r2SCAN ΔSCF predicts that O substituting for As complexed with an As antisite on the Ga site (O_As–As_Ga) in zinc-blende gallium monoarsenide (charge -1, atom: O with 2 Ga at 1.89 Å, part of the defect) (remark: such values missed their lab check; one k-point can split like atoms by about 0.3 eV) has an O 1s XPS chemical shift vs. O on the As site (q = +1) of -1.51 eV, an initial-state contribution to the O 1s core-level shift relative to substitutional O on the As site in charge state +1 of -1.56 eV and a final-state relaxation contribution to the O 1s BE shift (reference: O on the As sublattice at charge +1) of 0.05 eV.